Simulation summary

CaSiN2 [I-42d], (110) surface, 7.4 Å film by r2SCAN+D3(BJ)-ATM -> ionization energy 4.58 eV
vacancy-ordered double perovskite cesium hafnium bromide(111) surface [Fm-3m, no. 225], slab thickness = 12.4 Å by LDA -> ionization energy 6.47 eV
MgRbSb(100) surface [P4/nmm, no. 129], slab thickness = 7.3 Å by r2SCAN -> ionization energy 3.57 eV
GaSbSe2Te, ultrathin sheet by LDA (remark: doubtful) -> ionization energy 5.58 eV
S2Se2SnZr [Pmn21, no. 31], ultrathin sheet, 1L by r2SCAN+D3(BJ) -> ionization energy 6.55 eV
orthorhombic CaTiO3 [Pnma], (001) surface, 8.0 Å film by r2SCAN -> ionization energy 6.36 eV
Ag2CaF8Ge(010) surface [Cmmm, no. 65], slab thickness = 11.4 Å by r2SCAN -> ionization energy 6.29 eV
NaO4S(001) surface [P-1, no. 2], slab thickness = 17.3 Å by HSE06 -> ionization energy 8.54 eV